DFT results

At the MACE-MPA-0 (machine-learned potential) level, Zn6S2SeTe3 in P3m1 shows a shear modulus (Hill average) of 18.62 GPa, a Young's modulus (Hill average) of 49.35 GPa, an elastic constant C11 of 72.10 GPa, an elastic constant C12 of 38.32 GPa, an elastic constant C13 of 26.14 GPa and an elastic constant C33 of 98.76 GPa.

According to PBEsol+D3, rocksalt BaSe in Fm3̄m has a shear modulus (Hill average) of 23.01 GPa, a Young's modulus (Hill average) of 58.18 GPa, an elastic constant C11 of 101.0 GPa, an elastic constant C12 of 11.20 GPa, an elastic constant C44 of 14.18 GPa and a Poisson's ratio (Hill average) of 0.264.

At the MACE-MPA-0 (machine-learned potential) level, PtCuSn2 in Pnnm shows a shear modulus (Hill average) of 32.93 GPa and a Young's modulus (Hill average) of 88.85 GPa.

According to PET-MAD-S 1.6 (machine-learned potential), B2 WTa has a shear modulus (Hill average) of 57.65 GPa, a Young's modulus (Hill average) of 156.8 GPa, an energy of mixing from Ta and W in the Im-3m structure of -81.31 meV/atom, a Poisson's ratio (Hill average) of 0.360, a longitudinal speed of sound in a polycrystal of 3.828 km/s and a transverse speed of sound in a polycrystal of 1.791 km/s.

At the Stillinger-Weber (force field) level, Hg₅Se₂Te₃ in C2 shows a shear modulus (Hill average) of 15.82 GPa and a Young's modulus (Hill average) of 42.54 GPa.

According to PET-OMat-S (machine-learned potential), AuCuSb2 in P-3m1 has a shear modulus (Hill average) of 18.40 GPa, a Young's modulus (Hill average) of 51.15 GPa, an elastic constant C11 of 101.8 GPa, an elastic constant C12 of 69.94 GPa, an elastic constant C13 of 56.75 GPa and an elastic constant C33 of 126.0 GPa.

According to PET-MAD-S 1.6 (machine-learned potential), InScY₂N₄ in Cm has a shear modulus (Hill average) of 101.0 GPa, a Young's modulus (Hill average) of 252.6 GPa, a Poisson's ratio (Hill average) of 0.250, a longitudinal speed of sound in a polycrystal of 7.044 km/s, a transverse speed of sound in a polycrystal of 4.069 km/s and an elastic Debye temperature of 566.4 K.

At the SevenNet-l3i5 (machine-learned potential) level, RuFe in C2/m shows a shear modulus (Hill average) of 99.05 GPa, a Young's modulus (Hill average) of 265.2 GPa, a highest zone-centre vibration of the computed cell of 302.4 cm⁻¹, an energy of mixing from Ru and Fe in the P63/mmc structure of 36.41 meV/atom, a Poisson's ratio (Hill average) of 0.339 and a longitudinal speed of sound in a polycrystal of 6.182 km/s.

According to DFT (PBE), ZnCdMgO₃ in P3m1 has a shear modulus (Hill average) of 60.07 GPa, a Young's modulus (Hill average) of 158.5 GPa, an elastic constant C11 of 230.7 GPa, an elastic constant C12 of 106.3 GPa and an elastic constant C13 of 93.78 GPa.

According to PET-OMat-S (machine-learned potential), In₅AlNi₂ in P2/m has a shear modulus (Hill average) of 11.49 GPa, a Young's modulus (Hill average) of 32.04 GPa and a highest zone-centre vibration of the computed cell of 205.7 cm⁻¹.

According to PET-OMat-S (machine-learned potential), AgInSn in Cm has a shear modulus (Hill average) of 6.31 GPa, a Young's modulus (Hill average) of 18.11 GPa, a Poisson's ratio (Hill average) of 0.436, a longitudinal speed of sound in a polycrystal of 2.653 km/s, a transverse speed of sound in a polycrystal of 0.896 km/s and an elastic Debye temperature of 105.1 K.

According to DFT (PBE), TiV2MoO10 in P4mm has a shear modulus (Hill average) of 26.60 GPa, a Young's modulus (Hill average) of 66.15 GPa, an elastic constant C11 of 175.4 GPa and an elastic constant C12 of 43.62 GPa.